Calculated properties

crystal & symmetry & functional & remark & net spin moment [μ_B/atom] \\
\hline
InPd$_{2}$Ti$_{2}$ & P4$_{2}$/mnm & DFT-r2SCAN & - & 0.00 \\
Bi$_{6}$RhK & R$\bar{3}$ & DFT-r2SCAN & - & 0.00 \\
AuAg$_{3}$O$_{2}$ & C2/m & r2SCAN+rVV10 & - & 0.00 \\
epsilon-bismuth oxide & - & r2SCAN+rVV10 & - & 0.00 \\
MgRb$_{2}$SiS$_{4}$ & I$\bar{4}$2d & r2SCAN+rVV10 & - & 0.00 \\
Al$_{2}$NiAc & Cmcm & DFT-r2SCAN & - & 0.00 \\
Be$_{2}$Co & Fd$\bar{3}$m & DFT-PBE & - & 0.00 \\
NaBrF$_{2}$ & I$\bar{4}$2d & DFT-r2SCAN & - & 0.00 \\
lanthanum actinium silver arsenide (LaAcAg$_{2}$As$_{4}$) & Cm, No. 8 & DFT-PBEsol & - & 0.00 \\
Ru$_{2}$BaSi$_{2}$ & P6$_{2}$22 & DFT-r2SCAN & - & 0.00 \\
Co$_{4}$H & P6$_{3}$/mmc & DFT-r2SCAN & - & 1.35 \\
Li2NiTiO4 & P2/m & r2SCAN+U & - & 0.00 \\
TiCr$_{2}$FeO$_{6}$ & R3 & DFT-r2SCAN & - & 0.40 \\
Nb$_{2}$CuSe$_{4}$ & Pnnm & r2SCAN+rVV10 & - & 0.00 \\
ZnSO4 & Pc & DFT-PBE & - & 0.00 \\
V$_{3}$LiO$_{4}$ & C2/m & r2SCAN+U & - & 0.00 \\
Mn$_{3}$Na$_{2}$S$_{4}$ & Ibam & r2SCAN+rVV10 & - & 0.00 \\
SnHgYK & F$\bar{4}$3m & DFT-r2SCAN & - & 0.00 \\
Rh$_{5}$MnTi$_{2}$Sc$_{2}$ & R$\bar{3}$m & DFT-r2SCAN & - & 0.51 \\
AsOBr$_{3}$ & Pnma & r2SCAN+D4 & - & 0.00 \\
MoV$_{2}$Si & P4$_{2}$/mmc & DFT-r2SCAN & - & 0.00 \\
Nb$_{2}$CS$_{2}$ & P6$_{3}$/mmc & DFT-PBE & - & 0.00 \\
Rh$_{9}$Mn$_{4}$Nd$_{3}$B$_{2}$ & P6/mmm & DFT-r2SCAN & 4f moments left out & 0.00 \\
W$_{3}$Ba$_{2}$Na$_{2}$O$_{12}$ & P1 & DFT-r2SCAN & - & 0.00 \\